{"formula": "bare TiN(100)", "case": "C atom (in C2H5; bonded to 3 H and C) of the adsorbed product of the step AlEt3 → AlEt2* + Et*, coverage 0.86 per nm²", "xc": "PBEsol ΔSCF on r²SCAN+rVV10 geometries", "remark": "its lab check passed, but had no case like this; the product may have lower forms", "EB(C 1s) (EF = 0, calibrated to one experimental line) [eV]": 284.91}